{"formula": "amorphous SiO2 with 4.1 OH groups/nm²", "case": "Zr atom (in C12H34N4Zr; bonded to 4 N, and to O of the surface) of reacted Zr(NEtMe)4 (turned into C12H34N4Zr (with H2 from the slab, on O)), adsorbate coverage of 0.69 per nm²", "xc": "r2SCAN+rVV10", "remark": "one small patch, and a learned potential made the glass; the surface is metastable, as it has a lower form; other products may be lower", "minimum Zr–N bond length [Å]": 2.03, "longest Zr–N bond length [Å]": 2.43, "adsorbate–substrate bond distance d(Zr–O) [Å]": 1.98, "height along the surface normal, measured from the adsorbate-free slab's topmost heavy atom [Å]": 1.5}